First-principles data

1. Cd2SeTe (I-42d): HSE06 average volume per atom 32.0 Å^3/atom
2. Mg2YNbO6 (R3): GGA-PBEsol (remark: without LO-TO splitting) top zone-centre optical mode 729 1/cm
3. Au1 Br2 Cl1 Rb4 (P2/m): revTPSS calculated E_gap 3.56 eV
4. Ca1 Cs1 F1 H2 (P4/mmm): PET-MAD-S 1.6+D3(BJ) (machine-learned potential) B_0 32 GPa